DFT results

NaAgCdPbO4 [I-4] / DFT-r2SCAN / ρ 6.364 g cm⁻³ / mean nearest-neighbor separation 2.154 Å / lattice constant a 4.995 Å / unit-cell edge length c 10.76 Å / mean nearest-neighbour (NN) distance of silver for a coordination number of 4 2.326 Å / mean nearest-neighbour (NN) distance of sodium for a coordination number of 4 2.287 Å
KMg4As3 [P4/mmm] / M06-HF / computed minimum direct energy gap 5.542 eV
WNi2Al [P6_3/mmc] / OFR2 / volume 12.7 A^3/atom
WRu2Ni [P4/mmm], uniaxially strained by -1% along [001] / MACE-MPA-0 (machine-learned potential) (remark: without LO-TO splitting) / top zone-centre optical mode 208 cm^-1
ZrAgZn [P-6m2] / r2SCAN-L / ΔEf -0.14 eV/atom
silver orthothiophosphate [Pmn2_1], +1% biaxial strain parallel to (100), zero out-of-plane strain / DFT-PBEsol (remark: doubtful) / average high-frequency dielectric constant 7.795 / isotropically averaged refractive index n(λ → ∞) 2.792
RbK3Na2Sb2 [P3m1] / DFT-PBEsol / lowest zone-center optical phonon frequency (negative if imaginary) 39.33 cm^-1
Ba4SrAu2S7O [Cm], +1.5% biaxial strain parallel to (100) / DFT-PBEsol (remark: without LO-TO splitting) / top zone-centre optical mode 479 cm^-1
Sc2H2FBr3 [P3m1] / r2SCAN+D3(BJ) (remark: without LO-TO splitting) / top zone-centre optical mode 1255 cm^-1
LuTl2InCl6 [R3] / DFT-HSE06 (remark: without LO-TO splitting) / top zone-centre optical mode 261 cm^-1
BeZnSi2Bi4 [I-4] / N12 / bulk modulus 44 GPa
Mg4Sc4ZnAg [Cmmm] / DFT-r2SCAN / electronic density of states near the Fermi level (within about 0.2 eV) 0.896 states/eV per atom